First-principles data

Q: What does DFT-PBE give for an Al2Ti(010) slab (Cmmm, #65) (12.2 Å film)?
A: The surface energy is 1.56 J/m2.

Task: estimate the DFT-PBEsol result for the Sb_Zn defect (next to 1 Se and 3 Te) in Zn2SeTe (R3m, #160) (1 in 14).
Answer: substitution energy 2.94 eV

Q: What does HSE06@PBE give for an AlAgS2(11-20) slab (P3m1, #156) (15.7 Å film)?
A: The ionization energy is 6.50 eV.

Q: What does DFT (LDA) give for the Zn_Ga defect (site 1 of 3) in Ga3InS4 (P3m1, #156) (1 in 12)?
A: The theoretical gap between filled and empty levels is 0.000 eV.